Computed values

TiWCN (P2/m) was studied in r²SCAN, where its mean radius of the first coordination shell around the titanium site equals 2.155 Å. Ti3Se4 (C2/m) was studied in GGA-PBEsol, where its mean radius of the first coordination shell around the titanium site equals 2.657 Å.